formula; symmetry; system; method; remark; result; observed
hexagonal NaBeAs; P6_3/mmc; at the lattice parameters of NaBeSb; MS2; -; computed lowest direct band-gap energy E_dir 1.724 eV; -
BAl2N3; Cmc21; -; PET-OMAD-S (machine-learned potential); -; θ_D^el 1061 K; -
tetragonal YInN2; I4_1/amd; at the lattice parameters of ScInN2; HSE06 hybrid DFT; -; computed lowest direct band-gap energy E_dir 3.170 eV; -
monoclinic Pd4AuSn; C2/m; uniaxial strain ∥ [001]: +1.5%, transverse dimensions constant; SOGGA; -; "density of electronic states g(E) within roughly 0.2 eV on either side of the Fermi level 0.428 states/eV per atom; strain-induced change in total energy 2.660 meV/atom; longitudinal stress in uniaxial tension (+) or compression (−) 3.564 GPa"; -
orthorhombic Rh3AsP; I2_12_12_1; -; HSE06 hybrid DFT; doubtful: the cell and its end members may not have kept one structure; mixing energy relative to Rh3P2 and Rh3As2 in the P-4m2 structure 3.430 meV/atom; -
Rb3InH6; Fm-3m; on the lattice of Rb3RhH6; r2SCAN meta-GGA; -; ε(0) 9.8; -
monoclinic BaSr4Te5; C2/m; -; DFT (PBEsol); -; "theoretical density 5.028 g/cc; mean nearest-neighbor separation 3.306 Å; cell length a 15.65 Å; lattice constant b 4.719 Å; c 11.56 Å; lattice angle β of the conventional cell 119.5 deg"; -
InGeSbTe3; P3m1; -; DFT-LDA; -; cell volume per atom 28.7 Å³ per atom; -
monoclinic InGa2BSb3P; Cm; -; HISS; -; cell volume per atom 24.7 Å³ per atom; -
tetragonal Nb2RuNi; P4/mmm; -; DFT (PBEsol); -; incompressibility 231 GPa; -
RbK5P2; P3m1; +0.75% biaxial strain in the (0001) plane; DFT-LDA; -; "strain-induced change in total energy 0.452 meV/atom; mean in-plane stress σ_∥ (positive = tensile) 0.325 GPa"; -
orthorhombic NbAu3; Pmmn; -; DFT (PBEsol); -; frequency of the lowest Γ-point optical mode (negative values denote imaginary frequencies) 61.30 cm-1; -
triclinic CdGaAlSeS2Te; P1; at the lattice parameters of MgGaAlSeS2Te; HSE06 hybrid DFT; -; computed lowest direct band-gap energy E_dir 2.608 eV; -
Ca2In2S5; P-3m1; -; DFT-LDA; -; m_h* (harmonic average over directions) 0.600 m_0; -
trigonal BaBiAsO6; P312; -; BEEF-vdW; -; incompressibility 80 GPa; -
alpha-Ti2O3; -; -; DFT-LDA; -; density of electronic states g(E) within roughly 0.2 eV on either side of the Fermi level 0.542 states/eV per atom; -
trigonal In5GaN6; P3m1; -; r2SCAN meta-GGA; -; "frequency of the lowest Γ-point optical mode (negative values denote imaginary frequencies) 49.01 cm-1; Tr(κ_L)/3 at 300 K 50.19 W/m·K; basal-plane (⊥ c) lattice thermal conductivity at T = 300 K 56.61 W/m·K; directionally averaged lattice thermal conductivity at 300 K without isotope scattering 50.89 W/m·K"; -
monoclinic Sr2GeS4; P2_1/m; -; HSE06 hybrid DFT; -; computed band-gap energy 3.46 eV; -
rhombohedral Ge4SSeTe2; R-3m; -; DFT (PBEsol); -; E_f -0.16 eV/atom; -
rhombohedral MgCdO2; R3m; -; LAK; -; CBM effective mass 0.25 m_0; -
cubic Sr6GeO8; Fm-3m; -; DFT (PBEsol); -; cell volume per atom 16.5 Å³ per atom; -
tetragonal AlP; P4_2/mnm; -; evGW@r²SCAN; -; computed lowest direct band-gap energy E_dir 3.023 eV; AlP (cubic, F-43m): smallest direct gap = 3.6 eV (4.2 K, at Γ point)
PbGe2Si2; Imm2; -; r2SCAN meta-GGA; -; E_f 0.20 eV/atom; -
monoclinic SnSi3O8; C2/m; -; r2SCAN meta-GGA; -; cell volume per atom 8.8 Å³ per atom; -